Relaxed structures from a DFT study of these cases:
- bis(cyclopentadienyl)nickel adsorbed on a full inhibitor layer of (dimethylamino)trimethylsilane (bound by SiMe3(NMe2) → SiC5H14N* + ½ H2; 1.9 per nm²) on bare Ru(0001)
- the reaction NiCp2 → C10H9Ni* + H* (by C-H scission; NiCp2 = bis(cyclopentadienyl)nickel) at a full inhibitor layer of (dimethylamino)trimethylsilane (bound by SiMe3(NMe2) → SiC5H14N* + ½ H2; 1.9 per nm²) on bare Ru(0001)
- the reaction NiCp2 → Ni(C5H5)* + C5H5* (NiCp2 = bis(cyclopentadienyl)nickel) at a full inhibitor layer of (dimethylamino)trimethylsilane (bound by SiMe3(NMe2) → SiC5H14N* + ½ H2; 1.9 per nm²) on bare Ru(0001)
- the reaction [C5H14NSi]* + NiCp2 → C5H5* + [C5H14NSi]Ni(C5H5)* (NiCp2 = bis(cyclopentadienyl)nickel) at a full inhibitor layer of (dimethylamino)trimethylsilane (bound by SiMe3(NMe2) → SiC5H14N* + ½ H2; 1.9 per nm²) on bare Ru(0001)
- bis(cyclopentadienyl)nickel adsorbed on a full inhibitor layer of (dimethylamino)trimethylsilane (bound by SiMe3(NMe2) → SiC5H14N* + ½ H2; 1.9 per nm²), less one molecule per cell, on bare Ru(0001)
- the reaction NiCp2 → C10H9Ni* + H* (by C-H scission; NiCp2 = bis(cyclopentadienyl)nickel) at a full inhibitor layer of (dimethylamino)trimethylsilane (bound by SiMe3(NMe2) → SiC5H14N* + ½ H2; 1.9 per nm²), less one molecule per cell, on bare Ru(0001)

They can include metastable forms and reference structures, such as a clean host or a free molecule. Learned potentials proposed many of the starting structures, and made any amorphous part.

A slab (C10H28N2Ru100Si2), relaxed in r2SCAN+rVV10 with the first 50 atoms held:
142
Lattice="13.485 0 0 -6.7425 11.6784 0 0 0 25" pbc="T T F"
Ru 0 1.557 6
Ru 2.697 1.557 6
Ru 5.394 1.557 6
Ru 8.091 1.557 6
Ru 10.788 1.557 6
Ru -1.349 3.893 6
Ru 1.348 3.893 6
Ru 4.045 3.893 6
Ru 6.742 3.893 6
Ru 9.439 3.893 6
Ru -2.697 6.229 6
Ru 0 6.229 6
Ru 2.697 6.229 6
Ru 5.394 6.229 6
Ru 8.091 6.229 6
Ru -4.046 8.564 6
Ru -1.349 8.564 6
Ru 1.348 8.564 6
Ru 4.045 8.564 6
Ru 6.742 8.564 6
Ru -5.394 10.9 6
Ru -2.697 10.9 6
Ru 0 10.9 6
Ru 2.697 10.9 6
Ru 5.394 10.9 6
Ru 1.348 0.779 8.126
Ru 4.045 0.779 8.126
Ru 6.742 0.779 8.126
Ru 9.439 0.779 8.126
Ru 12.136 0.779 8.126
Ru 0 3.114 8.126
Ru 2.697 3.114 8.126
Ru 5.394 3.114 8.126
Ru 8.091 3.114 8.126
Ru 10.788 3.114 8.126
Ru -1.349 5.45 8.126
Ru 1.348 5.45 8.126
Ru 4.045 5.45 8.126
Ru 6.742 5.45 8.126
Ru 9.439 5.45 8.126
Ru -2.697 7.786 8.126
Ru 0 7.786 8.126
Ru 2.697 7.786 8.126
Ru 5.394 7.786 8.126
Ru 8.091 7.786 8.126
Ru -4.046 10.121 8.126
Ru -1.349 10.121 8.126
Ru 1.348 10.121 8.126
Ru 4.045 10.121 8.126
Ru 6.742 10.121 8.126
Ru 2.695 1.562 10.243
Ru 8.092 1.555 10.229
Ru 10.778 1.562 10.247
Ru 6.741 3.892 10.246
Ru -4.05 8.565 10.249
Ru -1.347 8.552 10.244
Ru 4.044 8.562 10.249
Ru -2.709 10.897 10.244
Ru 0.012 10.897 10.249
Ru 5.386 10.89 10.248
Ru 0.004 1.568 10.252
Ru 5.405 1.562 10.255
Ru -1.34 3.888 10.259
Ru 1.348 3.885 10.265
Ru 4.044 3.892 10.255
Ru 9.439 3.896 10.259
Ru -2.701 6.227 10.255
Ru -0.003 6.228 10.253
Ru 2.695 6.227 10.255
Ru 5.393 6.23 10.25
Ru 8.093 6.229 10.251
Ru 1.345 8.574 10.26
Ru 6.741 8.557 10.259
Ru -5.387 10.905 10.257
Ru 2.689 10.902 10.256
Ru 1.294 0.758 12.338
Ru 4.055 0.793 12.307
Ru 6.7 0.754 12.333
Ru 9.43 0.808 12.288
Ru 12.121 0.751 12.292
Ru 2.725 3.112 12.294
Ru 8.085 3.118 12.298
Ru 10.746 3.121 12.295
Ru 5.386 3.151 12.304
Ru 4.047 5.449 12.307
Ru 6.741 5.445 12.301
Ru 9.435 5.444 12.305
Ru -1.365 5.477 12.296
Ru 1.359 5.465 12.295
Ru -2.71 7.773 12.304
Ru -0.011 7.752 12.298
Ru 2.712 7.759 12.293
Ru 5.386 7.772 12.307
Ru 8.097 7.783 12.305
Ru -4.05 10.081 12.299
Ru -1.378 10.121 12.298
Ru 4.036 10.09 12.291
Ru 6.759 10.11 12.317
Ru 0.01 3.145 12.408
Ru 1.386 10.121 12.41
C 0.042 0.217 14.034
C -1.12 11.615 14.028
H 12.387 0.432 14.151
H -1.469 10.517 14.175
H 4.775 0.509 14.468
H 6.867 10.873 14.474
N 0.001 3.105 14.725
N 1.37 10.174 14.721
H 8.765 1.65 14.846
H -1.726 4.325 14.807
H 1.539 8.073 14.849
H 11.423 2.586 14.859
H 1.878 4.087 14.942
H 0.465 5.156 14.935
H -0.128 8.668 14.885
H 3.378 9.541 14.908
H 3.163 11.302 14.904
H 3.024 2.058 14.969
C -1.378 3.367 15.206
C 0.89 8.867 15.231
Si 0.604 1.479 15.291
C 0.847 4.188 15.281
C 2.739 10.361 15.258
Si 0.289 11.543 15.259
C 8.013 1.412 15.602
H 7.317 2.256 15.619
H 2.773 0.488 15.728
C 2.42 1.523 15.706
H -1.412 3.412 16.302
H 0.909 8.843 16.328
H 0.819 4.179 16.381
H 2.734 10.352 16.357
H 8.495 1.347 16.583
H 2.587 1.961 16.694
H 12.142 0.917 16.775
H -1.152 10.223 16.844
C -0.27 1.076 16.906
C -0.469 11.071 16.914
H 0.155 0.147 17.297
H 5.697 0.251 17.274
H -0.132 1.843 17.672
H 0.283 10.846 17.675
